Simulation summary

crystal, method, remark, result
a-Ge30S49Te21, r2SCAN+rVV10, a learned potential made the glass, volumetric mass density 3.56 g/cc
a-Si0.44Y0.42La0.14O0.933N0.525, a learned potential, -, density (d) 4.505 g/cc; number density 72.934 atoms/nm³; mean cation coordination number 5.485
amorphous Zn60Sn30In10 oxide, r2SCAN+rVV10, a learned potential made the glass, mass per unit volume 6.103 g/cc; Young's modulus E 112.948 GPa; mean cation coordination number 4.864; average bond length 2.040 Å; energy of formation ΔEf -1.656 eV atom⁻¹
a-Hf0.91Si0.09O1.405N0.396, r2SCAN+rVV10, a learned potential made the glass, volumetric mass density 9.12 g/cc
a-Si0.71B0.21Y0.08O0.506N0.899, r2SCAN+rVV10, a learned potential made the glass, mass per unit volume 2.940 g/cc; Young's modulus E 159.396 GPa; mean cation coordination number 3.933; average bond length 1.747 Å; energy of formation ΔEf -1.700 eV atom⁻¹
amorphous 50Al2O3-50B2O3 (mol%), r2SCAN+rVV10, a learned potential made the glass, mass per unit volume 2.547 g/cc; Young's modulus E 86.632 GPa; mean cation coordination number 3.854; average bond length 1.638 Å; energy of formation ΔEf -2.855 eV atom⁻¹
amorphous 81.7SnO2-14.8Ga2O3-3.6In2O3 (mol%), r2SCAN+rVV10, a learned potential made the glass, mass per unit volume 6.376 g/cc; Young's modulus E 134.358 GPa; mean cation coordination number 5.602; average bond length 2.039 Å; energy of formation ΔEf -1.805 eV atom⁻¹
amorphous Co39Fe34B22P5 alloy, r2SCAN meta-GGA, a learned potential made the glass, volumetric mass density 7.64 g/cc
amorphous 93HfO2-7TiO2 (mol%), r2SCAN+rVV10, a learned potential made the glass, mass per unit volume 9.080 g/cc; Young's modulus E 135.877 GPa; mean cation coordination number 6.360; average bond length 2.097 Å; energy of formation ΔEf -3.690 eV atom⁻¹
amorphous 56.1HfO2–18.7La2O3–17.3Al2O3–7.9Ta2O5 (mol%), r2SCAN+rVV10, a learned potential made the glass, mass per unit volume 7.209 g/cc; Young's modulus E 120.990 GPa; mean cation coordination number 6.079; average bond length 2.169 Å; energy of formation ΔEf -3.560 eV atom⁻¹
amorphous Si70Al30 oxynitride with 20% N, r2SCAN+rVV10, a learned potential made the glass, mass per unit volume 2.547 g/cc; Young's modulus E 100.478 GPa; mean cation coordination number 4.013; average bond length 1.695 Å; energy of formation ΔEf -2.559 eV atom⁻¹
amorphous Fe67B26P7, r2SCAN meta-GGA, a learned potential made the glass, volumetric mass density 7.00 g/cc
amorphous Si54Al28Zr18 oxide, r2SCAN+rVV10, a learned potential made the glass, mass per unit volume 2.909 g/cc; Young's modulus E 75.472 GPa; mean cation coordination number 4.387; average bond length 1.775 Å; energy of formation ΔEf -3.121 eV atom⁻¹
amorphous 60Al2O3–34La2O3–6Ta2O5 (mol%), r2SCAN+rVV10, a learned potential made the glass, mass per unit volume 4.800 g/cc; Young's modulus E 100.542 GPa; mean cation coordination number 5.361; average bond length 2.128 Å; energy of formation ΔEf -3.420 eV atom⁻¹
amorphous Si95Sr5 oxynitride with 48% N, r2SCAN+rVV10, a learned potential made the glass, volumetric mass density 2.81 g/cc
amorphous 69.5Ta2O5–30.5ZrO2 (mol%), r2SCAN+rVV10, a learned potential made the glass, volumetric mass density 7.28 g/cc